r²SCAN+rVV10 predicts that Zn substituting for Tl (6-fold site) in Cs2Tl3Br5 (C2/m) (1 in 9) has a substitution energy of 1.59 eV. HSE06 gives Sb substituting for Rh (Sb_{Rh}) in Cr3Si-type Nb3Rh (substitution level 1/8) a substitution energy of 0.66 eV. HSE06 predicts that Au substituting for Pd in PdPtNi2Ge2 (P4mm) (1 in 4) has a substitution energy of 1.86 eV. SevenNet-0 (machine-learned potential) predicts that Zn substituting for In (Zn_{In}) in In2BP3 (I-4m2) (substitution level 1/10) has a substitution energy of -0.72 eV. HSE06 gives B substituting for N (B_{N}) (next to 6 Ta) in Ta2NbCN2 (P3m1) (substitution level 1/8) a substitution energy of 3.69 eV. LDA predicts that V substituting for Ru in Ru2Al3 (I4/mmm) (1 in 10) (remark: doubtful: it includes the strain energy of another functional's geometry) has a substitution energy of 1.63 eV. SCAN+rVV10 gives P substituting for Al in Al2O3 (Pbcn) (1 in 16) (remark: doubtful: it includes the strain energy of another functional's geometry) a substitution energy of 6.69 eV. LDA predicts that Na substituting for Mg (Na_{Mg}) (site 1 of 3) in Mg3ZnO4 (Cm) (substitution level 1/12) (remark: doubtful: it includes the strain energy of another functional's geometry) has a substitution energy of 4.73 eV. PET-OMat-S+D3(BJ) (machine-learned potential) predicts that Pb substituting for Al (Pb_{Al}) (site 6 of 6) in Al8P7As (Amm2) (substitution level 1/16) has a substitution energy of 2.13 eV. PBEsol predicts that S substituting for Cl (site 2 of 2) in KLaIn2Cl6 (R3) (1 in 18) has a substitution energy of 1.98 eV. AM05 gives Pt substituting for Al (Pt_{Al}) (site 4 of 7) in MoAl4 (Cm) (substitution level 1/24) (remark: doubtful: it includes the strain energy of another functional's geometry) a substitution energy of -0.89 eV. PBEsol predicts that Ag substituting for Fe (Ag_{Fe}) (next to 4 B, 8 Co, 1 Fe and 2 Ni) in Fe3Co4NiB4 (Cmm2) (substitution level 1/9) has a substitution energy of 2.49 eV. HSE06 gives Pb substituting for Al (Pb_{Al}) in Pt3Al (I4/mcm) (substitution level 1/8) a substitution energy of 2.73 eV. PBEsol predicts that C substituting for N (C_{N}) (site 1 of 2) in ScZr5N6 (C2/m) (substitution level 1/18) has a substitution energy of 1.84 eV. revTPSS predicts that Sb substituting for Ti (Sb_{Ti}) in L12 TiPd3 (substitution level 1/8) (remark: doubtful: it includes the strain energy of another functional's geometry) has a substitution energy of 0.92 eV. r²SCAN+D3(BJ) gives V substituting for Ti in ZrTi2Mo (P4/mmm) (1 in 16) a substitution energy of 0.10 eV. PBEsol predicts that Ag substituting for Hf (Ag_{Hf}) in delta-HfN (substitution level 1/27) has a substitution energy of 4.96 eV. LDA predicts that Br substituting for S (Br_{S}) (site 2 of 3) in Ag2CdGeS4 (Pmn21) (substitution level 1/16) (remark: doubtful: it includes the strain energy of another functional's geometry) has a substitution energy of 0.61 eV. BEEF-vdW predicts that N substituting for B (N_{B}) (next to 5 B and 1 C) in boron carbide (B13C2) (substitution level 1/52) (remark: doubtful: it includes the strain energy of another functional's geometry) has a substitution energy of 0.48 eV. r²SCAN+SOC predicts that Cs substituting for Ba (Cs_{Ba}) (site 1 of 2) in NaBa3Ru2O9 (P-3m1) (substitution level 1/6) (remark: doubtful: it includes the strain energy of another functional's geometry) has a substitution energy of 4.65 eV. MS-PBEl gives Sc substituting for Zr (Sc_{Zr}) in Zr2InN MAX phase (substitution level 1/16) (remark: doubtful: it includes the strain energy of another functional's geometry) a substitution energy of -0.25 eV. SevenNet-0 (machine-learned potential) gives Y substituting for Gd (Y_{Gd}) (15-fold site) in Gd2Ni12As7 (P-6) (substitution level 1/4) a substitution energy of 0.05 eV. optPBE-vdW gives vanadium substituting for Ti in Ti4Ir7Si6 (Im-3m) (substitution level 1/8) (remark: doubtful: it includes the strain energy of another functional's geometry) a substitution energy of 1.30 eV. PBEsol predicts that Sb substituting for Si (Sb_{Si}) in Ta2Co3Si (P63/mmc) (substitution level 1/6) has a substitution energy of 2.16 eV.